Calculated properties

- Ir₂ZnAl (P4/mmm): PBEsol+SOC plasma energy 6.2 eV, root mean square Fermi speed 0.87 ×10⁶ m/s, states of both spins at Fermi level 0.26 per eV per atom, electron phonon coupling lambda 0.15, transport electron phonon coupling 0.15, phonon energy below which half of the transport coupling lies 14 meV
- Ca₂PdZn₂ (Immm): r²SCAN plasma energy (a) 5.3 eV, plasma energy (b) 5.2 eV, plasma energy (c) 3.7 eV
- TiNiIr (P6₃/mmc): PBEsol+SOC plasma energy 3.9 eV, root mean square Fermi speed 0.35 ×10⁶ m/s, coupling weighted logarithmic mean phonon energy 19 meV, coupling weighted root mean square phonon energy 22 meV, lambda times mean square phonon energy 160 meV², phonon energy below which half of lambda lies 19 meV
- Pd₅SnSi (P4/mmm): r²SCAN plasma energy 3.5 eV, root mean square Fermi speed 0.72 ×10⁶ m/s, states of both spins at Fermi level 0.15 per eV per atom, electron phonon coupling lambda 0.13, transport electron phonon coupling 0.14, phonon energy below which half of the transport coupling lies 12 meV
- Ta₂V₃Si (P6₃/mmc): PBEsol+SOC plasma energy (a) 3.2 eV, plasma energy (c) 3.9 eV
- HoPtAs (P6₃/mmc): r²SCAN plasma energy 3.1 eV, root mean square Fermi speed 0.59 ×10⁶ m/s, states of both spins at Fermi level 0.21 per eV per atom, electron phonon coupling lambda 0.34, transport electron phonon coupling 0.37, phonon energy below which half of the transport coupling lies 9.7 meV
- SrSn (Cmcm): PBEsol+SOC plasma energy 2.8 eV, root mean square Fermi speed 0.47 ×10⁶ m/s, coupling weighted logarithmic mean phonon energy 10 meV, coupling weighted root mean square phonon energy 12 meV, lambda times mean square phonon energy 37 meV², phonon energy below which half of lambda lies 11 meV
- TiP (P6₃/mmc): r²SCAN plasma energy 2.9 eV, root mean square Fermi speed 0.35 ×10⁶ m/s, coupling weighted logarithmic mean phonon energy 29 meV, coupling weighted root mean square phonon energy 33 meV, lambda times mean square phonon energy 190 meV², phonon energy below which half of lambda lies 28 meV
- SrLaRu₂Ge₂ (P4mm): r²SCAN plasma energy (a) 2.5 eV, plasma energy (c) 2.7 eV
- Co8Sn (I4/mmm): GGA-PBEsol plasma energy (carriers by spin, majority) 4.2 eV, states at Fermi level (carriers by spin, majority) 0.22 per eV per atom, electron phonon coupling lambda (carriers by spin, majority) 0.10, transport electron phonon coupling (carriers by spin, majority) 0.10, plasma energy (carriers by spin, minority) 2.0 eV, states at Fermi level (carriers by spin, minority) 1.01 per eV per atom
- Mg₃Zr₁₂Zn (P4/mmm): r²SCAN plasma energy 2.3 eV, root mean square Fermi speed 0.24 ×10⁶ m/s, states of both spins at Fermi level 0.83 per eV per atom, electron phonon coupling lambda 0.56, transport electron phonon coupling 0.56, phonon energy below which half of the transport coupling lies 14 meV
- Sc2PtAuGe2 (P3m1): r²SCAN plasma energy 3.8 eV, root mean square Fermi speed 0.59 ×10⁶ m/s, coupling weighted logarithmic mean phonon energy 13 meV, coupling weighted root mean square phonon energy 18 meV, lambda times mean square phonon energy 92 meV², phonon energy below which half of lambda lies 14 meV
- MnRh₄In₃ (P4/mmm): GGA-PBEsol plasma energy (carriers by spin, majority) 2.9 eV, states at Fermi level (carriers by spin, majority) 0.11 per eV per atom, electron phonon coupling lambda (carriers by spin, majority) 0.091, transport electron phonon coupling (carriers by spin, majority) 0.093, plasma energy (carriers by spin, minority) 2.4 eV, states at Fermi level (carriers by spin, minority) 0.10 per eV per atom
- SrRh6SiAs3 (P-6m2): r²SCAN plasma energy (a) 3.5 eV, plasma energy (c) 3.2 eV
- LaNiC₂ (Amm2): r²SCAN plasma energy 3.2 eV, root mean square Fermi speed 0.32 ×10⁶ m/s, coupling weighted logarithmic mean phonon energy 28 meV, coupling weighted root mean square phonon energy 44 meV, lambda times mean square phonon energy 1500 meV², phonon energy below which half of lambda lies 36 meV
- Y₃SiTe₂ (Immm): PBEsol+SOC plasma energy 3.7 eV, root mean square Fermi speed 0.64 ×10⁶ m/s, states of both spins at Fermi level 0.34 per eV per atom, electron phonon coupling lambda 0.24, transport electron phonon coupling 0.29, phonon energy below which half of the transport coupling lies 14 meV
- ErZnGa (P6₃mc): r²SCAN plasma energy 2.6 eV, root mean square Fermi speed 0.68 ×10⁶ m/s, coupling weighted logarithmic mean phonon energy 15 meV, coupling weighted root mean square phonon energy 18 meV, lambda times mean square phonon energy 30 meV², phonon energy below which half of lambda lies 16 meV
- Nb₂Sn (I4/mmm): PBEsol+SOC plasma energy 4.0 eV, root mean square Fermi speed 0.49 ×10⁶ m/s, states of both spins at Fermi level 0.48 per eV per atom, electron phonon coupling lambda 0.30, transport electron phonon coupling 0.34, phonon energy below which half of the transport coupling lies 21 meV
- MgRh₄Zn₂Si (P4/mmm): r²SCAN plasma energy 5.7 eV, root mean square Fermi speed 0.78 ×10⁶ m/s, coupling weighted logarithmic mean phonon energy 19 meV, coupling weighted root mean square phonon energy 23 meV, lambda times mean square phonon energy 65 meV², phonon energy below which half of lambda lies 18 meV
- Hf₂InC MAX phase: r²SCAN plasma energy (a) 4.9 eV, plasma energy (c) 2.1 eV
- TbIr3B2 (P6/mmm): r²SCAN plasma energy 4.4 eV, root mean square Fermi speed 0.58 ×10⁶ m/s, states of both spins at Fermi level 0.30 per eV per atom, electron phonon coupling lambda 0.95, transport electron phonon coupling 1.04, phonon energy below which half of the transport coupling lies 7.4 meV
- YCu₈In₃ (R3m): r²SCAN plasma energy 3.7 eV, root mean square Fermi speed 0.66 ×10⁶ m/s, coupling weighted logarithmic mean phonon energy 12 meV, coupling weighted root mean square phonon energy 15 meV, lambda times mean square phonon energy 38 meV², phonon energy below which half of lambda lies 12 meV
- ThPd₂Si₂ (I4/mmm): r²SCAN plasma energy (a) 4.4 eV, plasma energy (c) 5.9 eV
- MgAl₂ (I4₁/amd): r²SCAN plasma energy 8.9 eV, root mean square Fermi speed 1.19 ×10⁶ m/s, states of both spins at Fermi level 0.38 per eV per atom, electron phonon coupling lambda 0.46, transport electron phonon coupling 0.41, phonon energy below which half of the transport coupling lies 24 meV
- C40 NbGe₂: r²SCAN plasma energy 3.5 eV, root mean square Fermi speed 0.36 ×10⁶ m/s, coupling weighted logarithmic mean phonon energy 20 meV, coupling weighted root mean square phonon energy 22 meV, lambda times mean square phonon energy 320 meV², phonon energy below which half of lambda lies 21 meV
- Ti₂Ta₂In (I4/mmm): r²SCAN plasma energy 4.5 eV, root mean square Fermi speed 0.39 ×10⁶ m/s, states of both spins at Fermi level 0.90 per eV per atom, electron phonon coupling lambda 0.53, transport electron phonon coupling 0.55, phonon energy below which half of the transport coupling lies 15 meV
- half-Heusler MgAuSn: PBEsol+SOC plasma energy 6.3 eV, root mean square Fermi speed 0.98 ×10⁶ m/s, states of both spins at Fermi level 0.34 per eV per atom, electron phonon coupling lambda 0.30, transport electron phonon coupling 0.29, phonon energy below which half of the transport coupling lies 14 meV
- Co3InN (Pm-3m): GGA-PBEsol plasma energy (carriers by spin, majority) 2.6 eV, states at Fermi level (carriers by spin, majority) 0.25 per eV per atom, electron phonon coupling lambda (carriers by spin, majority) 0.35, transport electron phonon coupling (carriers by spin, majority) 0.33, plasma energy (carriers by spin, minority) 2.2 eV, states at Fermi level (carriers by spin, minority) 0.36 per eV per atom
- Pd₃Te₄ (Fd-3m): r²SCAN plasma energy 3.6 eV, root mean square Fermi speed 0.46 ×10⁶ m/s, states of both spins at Fermi level 0.60 per eV per atom, electron phonon coupling lambda 0.45, transport electron phonon coupling 0.45, phonon energy below which half of the transport coupling lies 11 meV
- HfZr₂C₃ (P-3m1): r²SCAN plasma energy (a) 3.4 eV, plasma energy (c) 3.4 eV
- CoGaAl (Pnma): r²SCAN plasma energy 3.6 eV, root mean square Fermi speed 0.41 ×10⁶ m/s, coupling weighted logarithmic mean phonon energy 23 meV, coupling weighted root mean square phonon energy 26 meV, lambda times mean square phonon energy 150 meV², phonon energy below which half of lambda lies 25 meV
- ScZnSn (P6₃/mmc): PBEsol+SOC plasma energy 2.6 eV, root mean square Fermi speed 0.51 ×10⁶ m/s, states of both spins at Fermi level 0.20 per eV per atom, electron phonon coupling lambda 0.13, transport electron phonon coupling 0.14, phonon energy below which half of the transport coupling lies 18 meV